{"compound": "Ag4Mg8Al3CrTe16", "space_group": "P-4m2", "system": "neutral Mg vacancy", "method": "DFT (r2SCAN)", "change in net spin moment caused by a single vacancy [Bohr magnetons]": -1.84}
{"compound": "HfW2O8", "space_group": "P213", "method": "DFT (r2SCAN)", "area fraction of the dominant facet family in the Wulff shape [%]": 40, "flatness of the crystal's equilibrium form": 1, "equilibrium crystal shape (ECS) elongation": 1, "sphericity of the equilibrium crystal shape": 0.95, "formation energy at a particle size of 5 nm [eV atom⁻¹]": -2.587}
{"compound": "Ti₄CrCo₈Si₁₆O₅₁", "space_group": "P1", "method": "r²SCAN+U+rVV10", "mass per unit volume [g/cm³]": 2.90, "energy relative to the most stable decomposition products [meV per atom]": 120}
{"compound": "Na2Ca11Mg21Ga2O36", "space_group": "P3m1", "system": "(10-11) surface", "method": "DFT (r2SCAN)", "remark": "may be polar", "surface energy σ [J m⁻²]": 1.90}
{"compound": "Sc5C2N2", "space_group": "R-3m", "system": "(0001) surface", "method": "r²SCAN+rVV10", "surface energy σ [J m⁻²]": 0.88}
{"compound": "double perovskite OsLa₂NaO₆", "system": "neutral vacant O site", "method": "DFT (r2SCAN)", "change in net spin moment caused by a single vacancy [Bohr magnetons]": 0.00}
{"compound": "MgSi₄C₄O (112̄1) surface", "space_group": "P3m1", "method": "r²SCAN+rVV10", "remark": "may be polar", "surface energy σ [J m⁻²]": 3.24}
{"compound": "ZrHf₃N₂", "space_group": "C2/m", "method": "DFT (r2SCAN)", "average volume per atom [Å3/atom]": 15.7}
{"compound": "Mo₆V₂MgS₁₆", "space_group": "Pnnm", "method": "DFT (r2SCAN)", "total magnetic moment per atom [Bohr magnetons per atom]": 0.00}
{"compound": "Co₂TiScSi₂", "space_group": "P2₁/c", "method": "DFT (r2SCAN)", "mass per unit volume [g/cm³]": 5.38, "energy relative to the most stable decomposition products [meV per atom]": 15, "cohesive energy of the solid [eV atom⁻¹]": 5.34, "Fermi-level density of states [per eV per atom]": 0.38}
{"compound": "Mg8Zn9Al3", "space_group": "Im-3", "method": "DFT (r2SCAN)", "shear modulus [GPa]": 42, "elastic modulus (E) [GPa]": 105}
{"compound": "Sr7HgSc16Se32", "space_group": "P1", "method": "HSEsol", "total magnetic moment per atom [Bohr magnetons per atom]": 0.00}
{"compound": "GeO2", "space_group": "Pbca", "method": "r²SCAN+rVV10", "effective mass of electrons [m0]": 0.27}
{"compound": "Nb₅Zr₂Rb₂O₁₀", "space_group": "I4/mmm", "method": "DFT (r2SCAN)", "mass per unit volume [g/cm³]": 5.70, "cohesive energy of the solid [eV atom⁻¹]": 6.41, "Fermi-level density of states [per eV per atom]": 0.149}
{"compound": "Ir₃O₇", "space_group": "P2₁/c", "method": "DFT (r2SCAN)", "shear modulus [GPa]": 90, "elastic modulus (E) [GPa]": 236}
{"compound": "AlRe₃TaSc (101̄2) surface", "space_group": "P6₃mc", "method": "DFT (r2SCAN)", "surface energy σ [J m⁻²]": 2.83}
{"compound": "InAuMg (110) surface", "space_group": "F4̄3m", "method": "DFT-PBEsol", "work function φ [eV]": 4.08}
{"compound": "GdMnHf₁₆C₉N₃₆", "space_group": "P3", "method": "hybrid DFT (HSE06)", "computed energy gap [eV]": 1.77}
{"compound": "Cu2MgSnTe4", "space_group": "I-42m", "system": "Ni on Cu's site", "method": "r²SCAN+rVV10, against HSE06's band edges", "min(ET − EV, EC − ET) for the deepest defect level [eV]": 0.38, "donor depth below Ec [eV]": 0.55, "acceptor ionization energy [eV]": 0.89, "classical carrier capture barrier ΔEb [eV]": 0.69, "acceptor-related photoluminescence band maximum ħω_max [eV]": 0.47}
{"compound": "VMnCa₂O₆", "space_group": "P2₁/c", "method": "DFT (r2SCAN)", "average volume per atom [Å3/atom]": 10.4}
{"compound": "HfPb₂O₄", "space_group": "P4₂/mbc", "method": "r²SCAN, with faces that a learned potential relaxed and DFT didn't", "E_form of a 5 nm particle from MLFF-relaxed slabs not re-relaxed in DFT [eV atom⁻¹]": -2.229}
{"compound": "Ba2Ca3Bi3", "space_group": "P63/mcm", "system": "face: (0 0 1)", "method": "r²SCAN+rVV10, with faces that a learned potential relaxed and DFT didn't", "E_form of a 5 nm particle from MLFF-relaxed slabs not re-relaxed in DFT [eV atom⁻¹]": -0.866}
{"compound": "In2Ti8N7", "space_group": "P-6m2", "method": "DFT (LDA)", "average volume per atom [Å3/atom]": 11.0}
{"compound": "NiScEr", "space_group": "P6̄2m", "method": "DFT (r2SCAN)", "remark": "4f moments left out", "total magnetic moment per atom [Bohr magnetons per atom]": 0.00}